Compound, Case, Method, Remark, Result
amorphous ternary oxide containing indium and gallium in a mole ratio of 1 to 2, "O atom (bonded to 1 In and 3 Ga at 1.86 to 2.34 Å), pristine, quenched model 6", LAK on r2SCAN geometries, "such values missed their lab check; a learned potential made the glass; the sign means little, as η is near 1", ¹⁷O quadrupole coupling C_Q (eQV_zz/h) -3.28 MHz
amorphous ternary oxide containing gallium and zinc in a mole ratio of 1 to 1, "O atom (bonded to 1 Ga and 2 Zn at 1.82 to 1.92 Å), pristine, quenched model 5", r2SCAN with semicore states, such values missed their lab check; a learned potential made the glass, ¹⁷O quadrupole coupling C_Q (eQV_zz/h) 5.27 MHz
a-In–Ga–Zn–O with cation ratio In:Ga:Zn = 2:1:1, "O atom (bonded to 4 In; 2.60 Å from the defect) at interstitial H (charge +1; as a hydroxyl; nearest metals In at 2.5 Å, In at 2.5 Å, Ga at 2.5 Å, Ga at 2.5 Å and In at 2.9 Å)", HSE06 on r2SCAN geometries, such values missed their lab check; a learned potential made the glass, ¹⁷O quadrupole coupling C_Q (eQV_zz/h) 3.29 MHz
a-In–Ga–Zn–O with cation ratio In:Ga:Zn = 2:3:1, "O atom (bonded to 1 In and 2 Ga; 3.67 Å from the defect) at interstitial H (charge -1; as a hydroxyl; nearest metals Ga at 2.4 Å, Ga at 2.8 Å, Zn at 2.8 Å, In at 2.9 Å and In at 3.1 Å)", LAK on r2SCAN geometries, "such values missed their lab check; a learned potential made the glass; it may ionize in a larger cell; metals trap two of the electrons, and in HSE06 such forms are almost never as stable as charge +1; includes a lasting rearrangement of the glass", ¹⁷O quadrupole coupling C_Q (eQV_zz/h) 4.83 MHz
amorphous In-Ga-Zn oxide (In:Ga:Zn = 1:4:1), "O atom (neighbours Ga at 1.96 Å (which has 4 O), Ga at 1.96 Å (4 O), In at 2.19 Å (5 O), Zn at 2.21 Å (5 O); 3.25 Å from the defect) at interstitial H (charge -1; as H on metal; nearest metals In at 1.8 Å, In at 3.0 Å, Ga at 3.1 Å, Ga at 3.2 Å and Ga at 3.2 Å)", LAK on r2SCAN geometries, such values missed their lab check; a learned potential made the glass; usually not the lowest form at this charge; includes a lasting rearrangement of the glass, ¹⁷O quadrupole coupling C_Q (eQV_zz/h) -3.08 MHz; η (EFG) 0.70
amorphous In-Ga oxide (In:Ga = 3:1), "O atom (bonded to 3 In and 1 Ga; 3.91 Å from the defect) at interstitial H (charge +1; as a hydroxyl; nearest metals In at 2.6 Å, Ga at 2.6 Å, Ga at 2.7 Å, In at 2.9 Å and In at 2.9 Å)", DFT (r2SCAN), such values missed their lab check; a learned potential made the glass, ¹⁷O quadrupole coupling C_Q (eQV_zz/h) -2.02 MHz; η (EFG) 0.15
amorphous ternary oxide containing indium and gallium in a mole ratio of 2 to 1, "O atom (bonded to 1 In and 2 Ga; 3.56 Å from the defect) at interstitial H (charge +1; as a hydroxyl; nearest metals In at 2.5 Å, In at 2.6 Å, In at 2.7 Å, In at 2.7 Å and Ga at 3.2 Å)", DFT (r2SCAN), such values missed their lab check; a learned potential made the glass, ¹⁷O quadrupole coupling C_Q (eQV_zz/h) 5.20 MHz; η (EFG) 0.17
a-In–Ga–Zn–O with cation ratio In:Ga:Zn = 1:3:2, "O atom (bonded to 1 In, 1 Ga and 2 Zn at 1.93 to 2.22 Å), pristine, quenched model 6", LAK on r2SCAN geometries, such values missed their lab check; a learned potential made the glass, ¹⁷O quadrupole coupling C_Q (eQV_zz/h) -2.76 MHz
amorphous ternary oxide containing indium and zinc in a mole ratio of 1 to 1, "O atom (bonded to 2 In and 2 Zn; 3.35 Å from the defect) (the higher in coupling of 2 such) at an O vacancy (charge 0; the missing O was bonded to 1 In and 2 Zn; nearest metals Zn at 1.7 Å, In at 1.8 Å, Zn at 2.3 Å, Zn at 3.4 Å and Zn at 3.5 Å)", LAK on r2SCAN geometries, such values missed their lab check; a learned potential made the glass; the structure isn't a minimum in HSE06, ¹⁷O quadrupole coupling C_Q (eQV_zz/h) 2.56 MHz
amorphous ternary oxide containing gallium and zinc in a mole ratio of 1 to 5, "O atom (bonded to 4 Zn; 3.86 Å from the defect) at an O vacancy (charge 0; the missing O was bonded to 1 Ga and 3 Zn; nearest metals Zn at 1.5 Å, Zn at 1.6 Å, Zn at 1.6 Å, Ga at 2.6 Å and Zn at 3.2 Å)", HSE06 on r2SCAN geometries, such values missed their lab check; a learned potential made the glass, ¹⁷O quadrupole coupling C_Q (eQV_zz/h) 3.57 MHz
amorphous In-Ga-Zn oxide (In:Ga:Zn = 1:2:1), "O atom (bonded to 1 In, 1 Ga and 1 Zn; 3.60 Å from the defect) at interstitial H (charge -1; as a hydroxyl; nearest metals In at 2.7 Å, In at 2.9 Å, Ga at 3.1 Å, Ga at 3.2 Å and In at 3.2 Å)", LAK on r2SCAN geometries, "such values missed their lab check; a learned potential made the glass; metals trap two of the electrons, and in HSE06 such forms are almost never as stable as charge +1; includes a lasting rearrangement of the glass", ¹⁷O quadrupole coupling C_Q (eQV_zz/h) 5.05 MHz
amorphous In-Zn oxide (In:Zn = 5:1), "O atom (bonded to 4 In; 2.88 Å from the defect) at an O vacancy holding two H (charge +2; as one H on metal and a hydroxyl; the missing O was bonded to 3 In; nearest metals In at 1.9 Å, In at 2.2 Å, In at 2.7 Å, In at 3.1 Å and In at 3.3 Å)", DFT (r2SCAN), "such values missed their lab check; a learned potential made the glass; the sign means little, as η is near 1", ¹⁷O quadrupole coupling C_Q (eQV_zz/h) -2.29 MHz; η (EFG) 0.99